Simulation summary

With rev-vdW-DF2, we obtain for CH3I adsorbed on the Al-terminated Ni2Al3(10-11) surface a minimum adsorbate–surface I–Al distance of 2.83 Å, a r(C–H) within the adsorbate of 1.09 Å and a r(C–I) within the adsorbate of 2.25 Å.